r2SCAN run on Lu7Y2Pd6Cu intermetallic [P4/mmm, No. 123] finished: mass density = 10.05 g/cm3, E_hull (compound itself excluded from the hull) = 36 meV/atom, E_coh = 4.89 eV/atom, DOS at E_F = 0.68 per eV per atom
PBEsol run on potassium actinium oxide (KAcO2) [P63/mmc, No. 194] finished: mass density = 6.22 g/cm3
r2SCAN+rVV10 run on half-Heusler HfIrAs [F-43m] finished: mass density = 13.17 g/cm3, E_hull (compound itself excluded from the hull) = -22 meV/atom, E_coh = 6.77 eV/atom, DOS at E_F = 0.004 per eV per atom
HSE06 run on barium platinum oxide (Ba2PtO) [I4/mcm, No. 140] finished: mass density = 7.82 g/cm3, E_hull (compound itself excluded from the hull) = 101 meV/atom
r2SCAN run on lithium hafnium molybdenum nitride (Li10Hf2MoN8) [C2/m, No. 12] finished: mass density = 5.10 g/cm3, E_hull (compound itself excluded from the hull) = 62 meV/atom, E_coh = 4.49 eV/atom
r2SCAN run on magnesium niobium boride (MgNbB4) [Immm, No. 71] finished: mass density = 4.80 g/cm3, E_hull (compound itself excluded from the hull) = 11 meV/atom, E_coh = 6.00 eV/atom, DOS at E_F = 0.19 per eV per atom
r2SCAN+rVV10 run on SrNb2Se4 [Pmn21] finished: mass density = 5.89 g/cm3, E_hull (compound itself excluded from the hull) = 74 meV/atom, E_coh = 5.11 eV/atom
r2SCAN run on zirconium vanadium hydride (ZrV2H4) [Fd-3m, No. 227], nonmagnetic calculation finished: mass density = 5.48 g/cm3, E_coh = 3.86 eV/atom, DOS at E_F = 0.651 per eV per atom